Simulation summary

KBaOsO4 (I4mm, No. 107); r2SCAN meta-GGA; mean Bader charge (K): 0.83 e; mean Bader charge (Ba): 1.57 e; mean Bader charge (Os): 2.31 e; mean Bader charge (O): -1.18 e
LaBi2Sb2 (Cmcm, No. 63); r2SCAN+rVV10; mean Bader charge (La): 1.48 e; mean Bader charge (Bi): 0.01 e; mean Bader charge (Sb): -0.75 e
BaIn7Sn5 (Imm2, No. 44); r2SCAN meta-GGA; mean Bader charge (Ba): 1.30 e; mean Bader charge (In): 0.00 e; mean Bader charge (Sn): -0.26 e
CsLiOsH6 (Cm); r2SCAN meta-GGA; mean Bader charge (Cs): 0.82 e; mean Bader charge (Li): 0.88 e; mean Bader charge (Os): 0.51 e; mean Bader charge (H): -0.37 e
ZrTe2 (C2/m); r2SCAN+rVV10; mean Bader charge (Zr): 1.76 e; mean Bader charge (Te): -0.88 e
NaCo2(SeO4)2(OH)·H2O (Cm, No. 8); r2SCAN+U; mean Bader charge (Na): 0.91 e; mean Bader charge (Co): 1.47 e; mean Bader charge (H): 0.65 e; mean Bader charge (Se): 2.97 e; mean Bader charge (O): -1.17 e
HfZr5Pd6 (C2/m); r2SCAN meta-GGA; mean Bader charge (Hf): 1.70 e; mean Bader charge (Zr): 1.40 e; mean Bader charge (Pd): -1.45 e
Y2OSe2 (Pnma); r2SCAN meta-GGA; mean Bader charge (Y): 2.07 e; mean Bader charge (O): -1.43 e; mean Bader charge (Se): -1.36 e
HoMn4Al8 (I4/mmm, No. 139); r2SCAN meta-GGA; mean Bader charge (Ho): 1.46 e; mean Bader charge (Mn): -1.22 e; mean Bader charge (Al): 0.43 e
YScFe4B4 (P4/mmm, No. 123); r2SCAN meta-GGA; mean Bader charge (Y): 1.73 e; mean Bader charge (Sc): 1.65 e; mean Bader charge (Fe): 0.12 e; mean Bader charge (B): -0.96 e
PdAuF5 (C2/c); r2SCAN meta-GGA; mean Bader charge (Pd): 1.64 e; mean Bader charge (Au): 1.22 e; mean Bader charge (F): -0.57 e
La6GeSb2Se3 (C2/m); r2SCAN+rVV10; mean Bader charge (La): 1.58 e; mean Bader charge (Ge): -1.91 e; mean Bader charge (Sb): -1.65 e; mean Bader charge (Se): -1.43 e
Sr3InN3 (P63/m, No. 176); r2SCAN meta-GGA; mean Bader charge (Sr): 1.44 e; mean Bader charge (In): 0.93 e; mean Bader charge (N): -1.75 e
Cs2In2As2O7 (Imm2, No. 44); r2SCAN meta-GGA; mean Bader charge (Cs): 0.89 e; mean Bader charge (In): 1.88 e; mean Bader charge (As): 1.70 e; mean Bader charge (O): -1.28 e
Y2Ge2O7 (yttrium pyrogermanate) (P-1, No. 2); r2SCAN meta-GGA; mean Bader charge (Y): 2.31 e; mean Bader charge (Ge): 2.45 e; mean Bader charge (O): -1.36 e
Mg2Pt9Sn (P4/mmm); r2SCAN meta-GGA; mean Bader charge (Mg): 1.66 e; mean Bader charge (Pt): -0.51 e; mean Bader charge (Sn): 1.23 e
Tl3AuO6 (P-1); r2SCAN meta-GGA; mean Bader charge (Tl): 1.63 e; mean Bader charge (Au): 1.18 e; mean Bader charge (O): -1.01 e
ZnTe (zinc telluride) (P42/mnm, No. 136); r2SCAN+rVV10; mean Bader charge (Zn): 0.61 e; mean Bader charge (Te): -0.61 e
Sr2YPt4In3 (P-4m2, No. 115); r2SCAN meta-GGA; mean Bader charge (Sr): 1.44 e; mean Bader charge (Y): 1.66 e; mean Bader charge (Pt): -1.41 e; mean Bader charge (In): 0.37 e
ZrMn6Sn6 (P6/mmm, No. 191); r2SCAN meta-GGA; mean Bader charge (Zr): 1.34 e; mean Bader charge (Mn): 0.29 e; mean Bader charge (Sn): -0.51 e
KNi2Te3 (P-3m1, No. 164); r2SCAN+rVV10; mean Bader charge (K): 0.79 e; mean Bader charge (Ni): 0.04 e; mean Bader charge (Te): -0.29 e
Bi2AlCrO6 (R3, No. 146); r2SCAN+U; mean Bader charge (Bi): 1.95 e; mean Bader charge (Al): 2.59 e; mean Bader charge (Cr): 1.88 e; mean Bader charge (O): -1.40 e
Mg17In12 (I-43m, No. 217); r2SCAN meta-GGA; mean Bader charge (Mg): 1.23 e; mean Bader charge (In): -1.74 e
Fe6Ti4O15 (P-1, No. 2); r2SCAN+U; mean Bader charge (Fe): 1.65 e; mean Bader charge (Ti): 2.35 e; mean Bader charge (O): -1.28 e
Au4InP10 (R3m, No. 160); r2SCAN meta-GGA; mean Bader charge (Au): -0.19 e; mean Bader charge (In): 0.95 e; mean Bader charge (P): -0.02 e
Rb2PdI2Br2 (Pmm2); r2SCAN+rVV10; mean Bader charge (Rb): 0.84 e; mean Bader charge (Pd): 0.30 e; mean Bader charge (I): -0.41 e; mean Bader charge (Br): -0.58 e
γ2-Mn5Al8 (R3m, No. 160); r2SCAN meta-GGA; mean Bader charge (Mn): -0.60 e; mean Bader charge (Al): 0.38 e
Mg2MnTaO6 (P1, No. 1); r2SCAN+U; mean Bader charge (Mg): 1.76 e; mean Bader charge (Mn): 1.86 e; mean Bader charge (Ta): 3.00 e; mean Bader charge (O): -1.40 e
C8H10N4O5 (P-1); r2SCAN+rVV10; mean Bader charge (C): 0.57 e; mean Bader charge (H): 0.28 e; mean Bader charge (O): -0.85 e; mean Bader charge (N): -0.78 e
C16H13ClO2 (P21); r2SCAN+rVV10; mean Bader charge (C): 0.08 e; mean Bader charge (H): 0.11 e; mean Bader charge (O): -1.18 e; mean Bader charge (Cl): -0.27 e
C12H17NO6 (P21, No. 4); r2SCAN+rVV10; mean Bader charge (C): 0.38 e; mean Bader charge (H): 0.24 e; mean Bader charge (O): -1.23 e; mean Bader charge (N): -1.15 e
Y2Ni4GeSb3 (P-4m2, No. 115); r2SCAN meta-GGA; mean Bader charge (Y): 1.73 e; mean Bader charge (Ni): -0.48 e; mean Bader charge (Ge): -0.29 e; mean Bader charge (Sb): -0.42 e